## amorphous InGaZnO4 quenched at 270 K/ps, O atom (bonded to 1 In, 2 Ga and 1 Zn at 1.92 to 2.15 Å), defect-free, quenched sample 4
DFT-r2SCAN results
remark: such values missed their lab check; a learned potential made the glass
¹⁷O quadrupole coupling constant (C_Q): -1.33 MHz
EFG tensor asymmetry: 0.55